{"compound": "Hg₃CrO₆", "space_group": "R3m, no. 160", "system": "ISPIN = 1", "method": "r2SCAN+rVV10", "volume [Å³ per atom]": 15.1}